Simulation summary

Task: estimate the PET-OMAD-S (machine-learned potential) result for Ba$_{2}$Al$_{3}$Si (space group #187).
Answer: formation energy -0.27 eV/atom